First-principles data

## mono-F-terminated Si(100)-(2×1) (one F bonded to each dimer atom), etch step F2(g) → F (on a further Si and a further Si) + F (on a further Si), with the surface's Si-Si parted (the first reaction of F2 near the Si-Ge back bond of (*Ge)SiF3; once the site has reacted with 2 F2; Ge in place of two of the site's Si neighbours), cell area 1.18 nm²
transition-state theory on RPBE//r2SCAN+rVV10 results
remark: r2SCAN+rVV10 missed its lab check on barriers; another bond may react more easily; the saddle may be that of another motion
log10 of the reaction rate per free site (s⁻¹) from the gas at 1 Torr and 25 °C: -3.2
log10 of the reaction rate per free site (s⁻¹) from the gas at 1 Torr and 250 °C: -0.5
log10 of the reaction rate per free site (s⁻¹) from the gas at 1 Torr and 600 °C: 1.2

## amorphous SiO₂ surface bearing 4.1 OH per square nanometre, etch step (*O)3SiF + HF(g) → (*O)2SiF2 + *OH (HF breaking the Si-O back bond, with a neighbouring group of the surface as the proton's relay), starting geometry around one Si atom: Si-F bond of 1.58 Å, Si-O bonds of 1.60, 1.61 and 1.63 Å, in a cell of 1.45 nm²
transition-state theory on ωB97M-V//r2SCAN+rVV10 results
remark: r2SCAN+rVV10 missed its lab check on barriers; one patch of a glass that a learned potential made; one site of one small amorphous model; the reference surface relaxed to a lower form; the surface is metastable, as it has a lower form
log10 of the reaction rate per free site (s⁻¹) from the gas at 1 Torr and 25 °C: -4.3
log10 of the reaction rate per free site (s⁻¹) from the gas at 1 Torr and 250 °C: -1.6
log10 of the reaction rate per free site (s⁻¹) from the gas at 1 Torr and 600 °C: -0.2
common logarithm of the elementary-step rate constant in s⁻¹ at 25 °C, referenced to the adsorbed state: -2.4
common logarithm of the elementary-step rate constant in s⁻¹ at 250 °C, referenced to the adsorbed state: 3.8
common logarithm of the elementary-step rate constant in s⁻¹ at 600 °C, referenced to the adsorbed state: 7.1